First-principles data

Crystal	Symmetry	System	Method	Remark	Result
LuAl2GaN4	Cmmm	-	HSE06	-	calculated direct gap E_g,dir 3.615 eV; directionally averaged hole effective mass (harmonic mean) 0.559 mₑ
Cd3BiCl3	Pm	-	DD-PBE0	doubtful: the cells may differ in a second way, such as a distortion that only some of them made, so their differences needn't come from the stated change	calculated direct gap E_g,dir 1.478 eV
W6CoMn2Ni3	P4mm	-	PET-OMat-S (machine-learned potential)	without LO-TO splitting	ω_max(Γ) 268 1/cm
TlInSe	#12	-	LDA	-	E_form -0.33 eV atom⁻¹
InGaO3	P61	-3% uniaxial strain along [0001], other dimensions held	r²SCAN	-	strain energy 5.362 meV per atom; uniaxial stress (tension positive) -3.253 GPa
Ag2CdSiSe3Te	Cm	at 0.5 GPa	SevenNet-l3i5 (machine-learned potential)	-	mean atomic volume 27.6 Å³ per atom
AsAlNSb	P3m1	-	r²SCAN	-	mean atomic volume 20.8 Å³ per atom
RaIrPtSe₆	#149	-	HSE06	-	DOS within ~0.2 eV of E_F 0.536 states/eV per atom
D022 VPt₃	#139	no spin	LDA	doubtful: it includes the strain energy of another functional's geometry	energy relative to the ferromagnetically initialized configuration -1.32 meV per V atom
Fe₂PtPd₄Ni₅	#6	-	EAM (force field)	-	bulk modulus B_0 161 GPa
CaPdO₃	#194	-	PBEsol+DMFT	-	calculated band gap 2.48 eV
BaZn₂As₂	#164	-1% biaxial strain in the (0001) plane	PET-OMAD-S (machine-learned potential)	-	strain energy 1.551 meV per atom; mean biaxial stress (tension positive) -1.089 GPa